DFT results

[r²SCAN on HSE06 geometries] AlN, S–vacancy complex (S_{N}–V_{Al}), charge 0, spin 1, about Cs symmetry, nucleus: N with 3 Al at 1.88 to 1.89 Å, with the most spin, mean of 2 alike: ¹⁴N nuclear quadrupole coupling constant = 5.27 MHz, net unpaired spin inside the atomic Voronoi polyhedron = 0.798 electrons